First-principles data

| formula | case | functional | remark | result |
|---|---|---|---|---|
| substitutional chlorine impurity (Cl_O) in amorphous In-Ga-Zn-O of composition In:Ga:Zn = 1:3:2 | n-type limit (E_F at the CBM), chemical potentials set by ½Cl2 and ½O2, original first shell of the O site: Ga at 1.82 Å, Zn at 1.99, 2.00 and 2.02 Å | DD-PBE0 | a learned potential made the glass; not checked against measurements; one site in one model; includes a lasting rearrangement of the glass | E_form, charge state -1 2.56 eV |
| CCC(C)O on Ru(10-11) | - | rev-vdW-DF2 | this method missed its lab check | formation energy (gas-phase references: CH4, H2O, H2) 5.13 eV |
| MoCp(CO)(NO) adsorbed on Mo(110) precovered with 11.4 O per nm² | periodic surface cell of 1.75 square nanometres | r2SCAN+rVV10//rev-vdW-DF2 | the same calculation in rev-vdW-DF2 missed its lab check on clean surfaces; the layer rearranges into a higher form than its reference, and a lower one may exist; the layer has a lower arrangement that the search missed | E_f [Mo(s)/CH4(g)/H2O(g)/NH3(g)/H2(g) references] 7.37 eV; E_ads − E_ads(clean surface), positive if weaker 1.74 eV |
| HCOO adsorbed on the Ir(111) surface precovered with 11.6 × 10^14 F atoms/cm² | periodic surface cell of 1.03 square nanometres | RPBE//rev-vdW-DF2 | the same calculation in rev-vdW-DF2 missed its lab check on clean surfaces | formation energy (gas-phase references: H2O, CH4, H2) 1.86 eV; E_ads − E_ads(clean surface), positive if weaker -0.17 eV |
| CH2C(CH)NCH adsorbed on Si-terminated CoSi2(111) | - | RPBE//rev-vdW-DF2 | the same calculation in rev-vdW-DF2 missed its lab check | formation energy (gas-phase references: CH4, NH3, H2) 6.74 eV |
| CH2CHCH2O adsorbed on Rh(111) | - | rev-vdW-DF2 | this method missed its lab check | formation energy (gas-phase references: CH4, H2O, H2) 2.63 eV |
| interstitial O in amorphous InGaZnO4 | at a site where it rests at charge 0 as a peroxide ion, with O bonded to Ga at 1.91 Å, Ga at 2.08 Å, and O bonded to Zn at 2.00 Å, In at 2.17 Å, Fermi level at the conduction band minimum, against ½O2 | HSE06 (relaxed in HSE06) | a learned potential made the glass; not checked against measurements, and a related check on crystals missed; one site in one model; a lower form of another sort isn't counted | E_form, charge state -1 0.58 eV |
| SiH2CH3 on the Mo/Si-terminated (110) surface of tetragonal MoSi2 | - | RPBE//rev-vdW-DF2 | the same calculation in rev-vdW-DF2 missed its lab check | formation energy (gas-phase references: CH4, SiH4, H2) -0.13 eV |